Simulation summary

According to r²SCAN, PuRh3B2 (P6/mmm) has a magnetic moment per atom of 0.9 μB per atom.
According to PBEsol, Pd3Pt2Co2Fe (#107) (1/1 superlattice) (remark: doubtful) has a magnetic moment per atom of 1.0 μB per atom.
At the HISS level, B19 AuTi shows a magnetic moment per atom of 0.7 μB per atom.
According to SOGGA11, Co2Pt4WMo (#38) (1/1 superlattice) has a magnetic moment per atom of 0.1 μB per atom.